Q: What does DFT (r2SCAN) give for Ta3SbN4O4 in Cm?
A: The average distance from the Sb site to its 6 nearest neighbors is 2.033 Å.

Task: estimate the DFT (PBEsol) result for TaSbO5 in P2/m.
Answer: average distance from the Sb site to its 6 nearest neighbors 1.979 Å

Task: estimate the DFT (PBEsol) result for La5N4Sb in C2/m.
Answer: average distance from the Sb site to its 6 nearest neighbors 3.343 Å

Q: What does DFT (PBE) give for TaSbSe5 in Pm?
A: The average distance from the Sb site to its 6 nearest neighbors is 3.122 Å.

Task: estimate the DFT (PBEsol) result for antimony pentasulfide (Sb2S5) in C2/m.
Answer: average distance from the Sb site to its 6 nearest neighbors 2.719 Å

Task: estimate the r2SCAN+D3(BJ) result for ordered Sb2S1.5Se1.5 in P2/m.
Answer: average distance from the Sb site to its 6 nearest neighbors 2.829 Å

Task: estimate the PBE+D3(BJ) result for Sb4SSeTe4 in C2/m.
Answer: average distance from the Sb site to its 6 nearest neighbors 2.963 Å

Task: estimate the DFT (PBE) result for Sr4SbNbO8 in C2/m.
Answer: average distance from the Sb site to its 6 nearest neighbors 2.239 Å

Task: estimate the DFT (PBEsol) result for TaNbSb2 in Cm.
Answer: average distance from the Sb site to its 6 nearest neighbors 2.781 Å

Q: What does DFT (PBEsol) give for Li5SbO5 in C2/m?
A: The average distance from the Sb site to its 6 nearest neighbors is 1.994 Å.